Calculated properties

| Formula | Space group | Functional | Density of states within about 0.2 eV of the Fermi energy [states/eV per atom] | Spin polarization near the Fermi level [%] | Maximum site-projected spin moment [μ_B] |
|---|---|---|---|---|---|
| SmScSi | I4/mmm | HSE12s | 0.179 | 32.27 | 5.906 |